Within rev-vdW-DF2, a (100)-oriented surface of LaPt₂ZnSi [P4/nmm, No. 129] (8.4 Å film) is found to have a D(E) averaged from about 0.2 eV below to about 0.2 eV above E_F of 0.632 states/eV per atom. Within PBEsol+SOC, LaAu₂Ge₂ [Fmmm, No. 69] is found to have a calculated electronic band gap of 0.0 eV. A (0001)-oriented surface of Ir₂In₃ [P3̄m1, No. 164] (5.5 Å film) was studied in PBEsol (remark: doubtful), where its D(E) averaged from about 0.2 eV below to about 0.2 eV above E_F equals 0.766 states/eV per atom. Within PBEsol, the neutral iridium vacancy (next to 8 Al, 5 Ir and 1 Pt) in Ir₃PtAl₄ [P4/mmm, No. 123] (32-atom cell) is found to have a D(E) averaged from about 0.4 eV below to about 0.4 eV above E_F of 0.253 states/eV per atom. Within PBEsol, bismuth on the tellurium site (site 4 of 6) in CdHgTe₂ [P3m1, No. 156] (1 in 24) is found to have a ΔE_sub of 1.1 eV. Within AM05, a (110) film of Pd4AuCu (about 12 Å thick, with Li for the outermost Au) (remark: doubtful) is found to have a work function φ of 4.5 eV. Within TPSS, sulfur on the phosphorus site (site 1 of 2) in AlB₃P₂As₂ [P3m1, No. 156] (1 in 8) is found to have a D(E) averaged from about 0.4 eV below to about 0.4 eV above E_F of 0.164 states/eV per atom. Ir substituting for V in B-V2O5 [C2/c] (1 in 8) was studied in GW (G0W0 from r2SCAN), where its calculated maximum bandgap in the neighbourhood of the Fermi energy equals 1.139 eV and its calculated HOMO-LUMO gap equals 1.139 eV. As measured, undoped V2O5 (orthorhombic, Pmmn) has an optical gap of 2.2 eV (single crystal, optical absorption edge). The (0001) surface of Co [P6/mmm] (6.4 Å film) was studied in optPBE-vdW, where its magnetic moment equals 1.7 μB per atom. Within r2SCAN, the (100) surface of Nb2WMo4 [Fmm2] (7.9 Å film) is found to have a work function φ of 3.9 eV. Within r2SCAN, Cs substituting for K (next to 6 Br) in K5HBr4 [I4/mmm] (1 in 15) is found to have a lattice parameter along the a axis of 4.670 Å, a c-axis length of 32.49 Å, an average distance from the dopant site to its 6 nearest neighbors of 3.429 Å and a ΔV/V (per-atom volumes) of 3.128 %. A (100)-oriented surface of BaCoO₃ [Cmcm, No. 63] (8.5 Å film) was studied in vdW-DF-C09 (remark: doubtful), where its work function φ equals 4.0 eV. Within PBEsol, a neutral S vacancy in VPdS2 [P-6m2] (36-atom cell, from the pure elements) is found to have a formation energy of 3.2 eV. Within LDA, a neutral Ga vacancy (site 3 of 4) in Ga4Al4P7As [R3m] (48-atom cell, from the pure elements) (remark: doubtful: it includes the strain energy of another functional's geometry) is found to have a formation energy of 4.7 eV. Within PBEsol, VFePtPd [I-4m2] (remark: doubtful) is found to have a magnetic moment of 0.4 μB per atom. Within MACE-MPA-0 (machine-learned potential), BaGeAs₂ [I4̄2d, No. 122] is found to have an atomic volume of 29 A^3/atom. Within r2SCAN, the (10-10) surface of PbAl2ZrO6 [P-3m1] (6.0 Å film) is found to have an ionization potential of 5.4 eV. A (110)-oriented surface of BeCN₂ [I4̄2d, No. 122] (5.4 Å film) was studied in HSE06, where its mean nearest-neighbour (NN) spacing equals 1.315 Å, its height difference between the highest and lowest nuclei in the film equals 3.976 Å and its minimum atomic pair distance r_min equals 1.176 Å. Within GAM, the neutral germanium vacancy (site 4 of 4) in La₂FeGe₄ [Amm2, No. 38] (35-atom cell) is found to have a D(E) averaged from about 0.4 eV below to about 0.4 eV above E_F of 0.699 states/eV per atom, a spin polarisation near the Fermi level of -19.72 %, a total spin magnetic moment of the cell of 10.7 μ_B and a largest local magnetic moment (spin contribution) of 2.353 μ_B. A (001)-oriented surface of HfNbSn [I4/mmm, No. 139] (15.2 Å film) was studied in LDA, where its D(E) averaged from about 0.2 eV below to about 0.2 eV above E_F equals 0.516 states/eV per atom. Within HSE06, Cs₂K₂ZnBiSb [R3m, No. 160] is found to have an average electron effective mass of 0.23 m_0. Within HSE06, a (100)-oriented surface of β-RbCrCl₃ (6.0 Å film) (remark: not the ground state) is found to have an ionization potential of 5.1 eV. A neutral tellurium antisite on the tantalum site (6-fold site) in TaWS₃Te [P1, No. 1] (24-atom cell) was studied in rVV10, where its D(E) averaged from about 0.4 eV below to about 0.4 eV above E_F equals 0.410 states/eV per atom. Within LDA, sulfur on the tellurium site in Zn₄Se₃Te [Pmm2, No. 25] (1 in 4) is found to have a calculated maximum bandgap in the neighbourhood of the Fermi energy of 1.317 eV and a calculated HOMO-LUMO gap of 1.317 eV.